substitutional Mg on the Ti site 4.2 Å below the Si-terminated C49-TiSi2(021) surface, axes a < c < b; r2SCAN+rVV10 on rescaled rev-vdW-DF2 geometries (remark: the same calculation in rev-vdW-DF2 missed its lab check on pure metals; the real surface would probably be partly covered by its own adatoms); substitution energy E_sub (Mg on the Ti site, elemental solid reference states) 3.09 eV; solute segregation energy (zero at the corresponding site 4.5 Å deep, negative where this site is more stable) 0.07 eV